DFT results

At the HSE06@PBE level, a (100)-oriented surface of ZrOSe (space group P4/nmm) (slab thickness = 7.3 Å) shows an electron affinity of 3.35 eV.

According to r2SCAN, the (10-10) surface of RuNiSi (space group P-62m) (11.5 Å film) has a work function of 4.94 eV.

Experiment gives TaC (phase not stated) a mean surface energy of 1.29 J/m² (1373 K). At the WC level, a (001)-oriented surface of rock salt TaC (slab thickness = 6.7 Å) (remark: doubtful: it includes the strain energy of another functional's geometry) shows a surface energy of 1.82 J/m2.

At the WC level, a (10-11)-oriented surface of Mo2N (space group R-3m) (slab thickness = 12.3 Å) shows a density of states within about 0.2 eV of the Fermi level of 0.613 states/eV per atom.

At the revPBE level, lead on the indium site (Pb(In)) in InAlP2 (space group P3m1) (with 11.1% lead) (remark: doubtful) shows a net spin moment of the cell of 0.499 μB and a largest spin moment on one atom of 0.101 μB.

According to rev-vdW-DF2, a 2D form of CrPSe4 (space group C2/m) (layer number N = 1) has a formation energy of -0.16 eV/atom.

At the rev-vdW-DF2 level, a neutral Se-on-W antisite (next to 3 Se and 3 Te) in WMoSeTe3 (space group Cm) (24-atom cell, from the pure elements) shows a formation energy of 2.74 eV.

According to PBE, a (010)-oriented surface of SnSi5C2 (space group Cm) (slab thickness = 8.9 Å) has a surface energy of 1.09 J/m2.

According to LDA, a neutral N vacancy (next to 4 Sc and 2 Ti) in ScTiN2 (space group Pmmn) (32-atom cell, from the pure elements) (remark: doubtful: it includes the strain energy of another functional's geometry) has a formation energy of 4.07 eV.

At the PBEsol level, InGaAl2S6 (space group R3) shows a bulk modulus of 94 GPa.

At the PET-MAD-S 1.6 (machine-learned potential) level, a (11-20)-oriented surface of HfNbC2 (space group P-6m2) (slab thickness = 6.4 Å) shows a surface energy of 3.54 J/m2.

At the PBE level, a (100)-oriented surface of CaCo2P2 (space group I4/mmm) (slab thickness = 3.9 Å) shows a computed band gap of 0.00 eV.